* a-InGaZnO4 at a low density of 4.75 g/cm³, O atom (bonded to 1 In and 3 Zn; 3.88 Å from the defect) at an O vacancy (charge +2; the missing O was bonded to 2 In and 2 Zn; nearest metals Zn at 1.9 Å, Zn at 2.3 Å, In at 2.3 Å, In at 3.0 Å and Zn at 3.3 Å): LAK on r²SCAN geometries (remark: such values missed their lab check; a learned potential made the glass; the structure isn't a minimum in HSE06; includes a lasting rearrangement of the glass) ¹⁷O quadrupolar coupling constant C_Q 2.63 MHz